DFT results

At the r2SCAN meta-GGA level, Yb₂Au (Pnma) shows an Yb 5d partial density of states at the Fermi level per eV per Yb atom of 0.68, an Yb 4f partial density of states at the Fermi level per eV per Yb atom of 0.57 and an Au 5d partial density of states at the Fermi level per eV per Au atom of 0.061.

At the r²SCAN+U level, Cs₂PuBr₂Cl₄ (I4/mmm) shows an electric field gradient V_zz at Cs of 0.95 ×10²¹ V/m², an EFG asymmetry parameter η at the Cs site of 0.31, a magnitude of the Cs quadrupole coupling constant of 0.079 MHz, a highest Cs NQR frequency of 0.017 MHz, an electric field gradient V_zz at Br of 9.56 ×10²¹ V/m² and an EFG asymmetry parameter η at the Br site of 0.15.

According to r2SCAN meta-GGA, La₄ZnIn₃ (P4/mmm) has a L* of 83, an a* (CIELAB colour) of -5, a CIE b* of 3 and a chroma (C*_ab) of 6.

According to r²SCAN+rVV10, LiCl₂ (P1̄) has an electron effective mass m_e* at 5° to [111̄] of 0.71 m_e, an electron effective mass m_e* at 5° to [11̄0] of 9.2 m_e and an electron effective mass m_e* at 33° to [111] of 18 m_e.